DFT results

Within r2SCAN meta-GGA, the (1-21) surface of Pd2Cu13 in P-1 is found to have a γ$_{surf}$ of 1.53 J/m2.
Br$_{8}$Na$_{2}$Pb$_{3}$(11$\bar{2}$3) in R$\bar{3}$m was studied in r²SCAN+rVV10, where its γ$_{surf}$ equals 0.24 J/m2.
Within r2SCAN meta-GGA, ordered Zr$_{0.5}$Ti$_{1.5}$As(112) in I4mm is found to have a γ$_{surf}$ of 1.65 J/m2.
The (311) surface of Nb2NiSi2 in C2/m (no spin) was studied in r2SCAN meta-GGA, where its γ$_{surf}$ equals 2.49 J/m2.
The (001) surface of WPd3 in I4/mmm was studied in r2SCAN meta-GGA, where its γ$_{surf}$ equals 2.25 J/m2.
Within r²SCAN+U, B1 magnesium oxide(100) is found to have a γ$_{surf}$ of 1.09 J/m2. In the lab, the (100) surface of MgO (Fm-3m) shows a surface energy of 1.2 J/m² (NaCl structure, (100) face, cleavage).
Within r²SCAN+rVV10, Cs$_{2}$Pb$_{2}$Te$_{3}$(110) in I2$_{1}$3 is found to have a γ$_{surf}$ of 0.17 J/m2.
Ni$_{7}$P$_{2}$Ta(116) in I4/mmm (spin-restricted) was studied in r2SCAN meta-GGA, where its γ$_{surf}$ equals 1.65 J/m2.
Within r2SCAN meta-GGA, the (001) surface of UPd5Al2 in I4/mmm is found to have a γ$_{surf}$ of 1.64 J/m2.
The (112) surface of Zr2AlSi2 in Immm was studied in r2SCAN meta-GGA, where its γ$_{surf}$ equals 1.52 J/m2.
Within r2SCAN meta-GGA, Ag$_{8}$Ga$_{7}$InO$_{16}$(11$\bar{2}$3) in R$\bar{3}$m is found to have a γ$_{surf}$ of 1.29 J/m2.
Within r2SCAN meta-GGA, Cu$_{6}$NaO$_{8}$(111) in Fm$\bar{3}$m is found to have a γ$_{surf}$ of 0.72 J/m2.
BiO$_{2}$Rb(110) in C2/c was studied in r2SCAN meta-GGA, where its γ$_{surf}$ equals 0.26 J/m2.
Ba$_{2}$MnO$_{6}$Ru(100) in C2/m was studied in r2SCAN meta-GGA, where its γ$_{surf}$ equals 0.95 J/m2.
Within r2SCAN meta-GGA, NiYZn(102) in Pnma (spin-restricted) is found to have a γ$_{surf}$ of 1.40 J/m2.
La$_{5}$Te$_{7}$(2$\bar{1}$1) in P$\bar{1}$ was studied in r²SCAN+rVV10, where its γ$_{surf}$ equals 0.50 J/m2.